* α-Al2O3 (R-3c), Tc on Al's site, net spin 1 μB at charge +3 and 2 μB at charge +2: DD-r²SCAN + one-dimensional multiphonon theory with HSE06 coupling (remark: the repulsion is overstated; depends on where the coupling is taken; such values missed their lab check badly, and real capture can be far faster) direct multiphonon-emission cross section for valence-band hole capture at 300 K, q = +2 2.8e-22 cm²
* rutile SnO2 (P4_2/mnm), Fe_Sn, total magnetic moment 4 μB for q = 0 and 5 μB for q = -1: HSE06 + one-dimensional multiphonon theory (remark: from an extrapolated curve; other routes probably dominate; such values missed their lab check badly, and real capture can be far faster) direct multiphonon-emission cross section for valence-band hole capture at 300 K, q = -1 2.6e-17 cm², direct multiphonon-emission cross section for valence-band hole capture at 150 K, q = -1 5.4e-17 cm², direct multiphonon-emission cross section for valence-band hole capture at 450 K, q = -1 1.6e-17 cm², hole trapping coefficient at 300 K via direct multiphonon emission, trap charge state -1 prior to capture 2.6e-10 cm³/s, activation energy of the hole capture cross section near 300 K for charge state -1 -0.03 eV
* 4H-SiC (P6_3mc), vanadium atom occupying a Si lattice site complexed with a vacant C site, C(h) and Si(h) sites, M = 2 μB (q = +1) and 1 μB (q = 0): HISS + one-dimensional multiphonon theory with HSE06 coupling (remark: the spin is unsure; such values missed their lab check badly, and real capture can be far faster) direct multiphonon-emission cross section for valence-band hole capture at 300 K, q = 0 5.6e-21 cm²
* rutile TiO2, Mo_Ti, total magnetic moment 0 μB for q = +2 and 1 μB for q = +1: HSE06 + one-dimensional multiphonon theory (remark: depends on the cell's size; from an extrapolated curve; other routes probably dominate; such values missed their lab check badly, and real capture can be far faster) direct NMP electron capture cross section, 300 K, charge state +2 1.1e-15 cm², direct NMP electron capture cross section, 150 K, charge state +2 1.9e-15 cm², direct NMP electron capture cross section, 450 K, charge state +2 8.2e-16 cm², electron capture coefficient C_n at 300 K by direct multiphonon capture, initial charge state +2 1.4e-08 cm³/s, activation energy of the electron capture cross-section near 300 K, charge state +2 -0.02 eV
* diamond cubic Si (Fd-3m), B on Si's site next to Pt on Si's site, net spin 0 μB at charge +1 and 1 μB at charge 0: r²SCAN + one-dimensional multiphonon theory with HSE06 coupling (remark: other routes probably dominate; such values missed their lab check badly, and real capture can be far faster) direct multiphonon-emission cross section for valence-band hole capture at 300 K, q = 0 1.1e-14 cm²
* wurtzite GaN (P6_3mc), P_N–Va_N complex, total magnetic moment 0 μB for q = +3 and 1 μB for q = +2: DD-r²SCAN + one-dimensional multiphonon theory with HSE06 coupling (remark: one charge is never the lowest (negative U); the repulsion is overstated; such values missed their lab check badly, and real capture can be far faster) direct multiphonon-emission cross section for valence-band hole capture at 300 K, q = +2 1.3e-19 cm²
* monoclinic ZrO2 (P21/c), Ag on Zr's site, net spin 1 μB at charge +2 and 0 μB at charge +1, in a metastable form at charge +1: HSE06 + one-dimensional multiphonon theory (remark: the same atoms are lower as another defect; the host also self-traps holes; such values missed their lab check badly, and real capture can be far faster) direct multiphonon-emission cross section for valence-band hole capture at 300 K, q = +1 7.4e-20 cm², direct multiphonon-emission cross section for valence-band hole capture at 150 K, q = +1 3e-21 cm², direct multiphonon-emission cross section for valence-band hole capture at 450 K, q = +1 3.8e-19 cm², hole trapping coefficient at 300 K via direct multiphonon emission, trap charge state +1 prior to capture 4.7e-13 cm³/s, activation energy of the hole capture cross section near 300 K for charge state +1 0.11 eV
* beta-Ga2O3, K_Ga, gallium site having 4 oxygen neighbours, mean distance 1.84 Å, excess of spin-up over spin-down worth 4 μB at charge +2 and 3 μB at charge +1, charge +1 relaxed to a metastable form: DD-r²SCAN + one-dimensional multiphonon theory with HSE06 coupling (remark: the same atoms are lower as another defect; the spin is unsure; the host also self-traps holes; other routes probably dominate; the repulsion is overstated; such values missed their lab check badly, and real capture can be far faster) direct multiphonon-emission cross section for valence-band hole capture at 300 K, q = +1 3.6e-22 cm²